DFT results

Formula & Symmetry & Case & Functional & Remark & Maximum zone-center phonon frequency (no LO-TO splitting) [cm⁻¹] \\
\hline
W3Al4 & I4/mmm & - & DFT (r2SCAN) & without LO-TO splitting & 358 \\
HfAu4 & I4/m & - & hybrid DFT (HSE06) & without LO-TO splitting & 139 \\
Ti3RePd2 & P4/mmm & in the Ti3ReNi2 lattice & PET-OMat-S (machine-learned potential) & without LO-TO splitting & 347 \\
CdAs2 & I4122 & - & DFT-LDA & without LO-TO splitting & 257 \\
LiCa2PSe & P4/mmm & - & PET-OMat-S (machine-learned potential) & without LO-TO splitting & 702 \\
RbCdCl3 & P63/mmc & - & DFT (r2SCAN) & without LO-TO splitting & 261 \\
Sr2MgLi & P4mm & - & hybrid DFT (HSE06) & without LO-TO splitting & 252 \\
LaPdSn & P63/mmc & - & hybrid DFT (HSE06) & without LO-TO splitting & 171 \\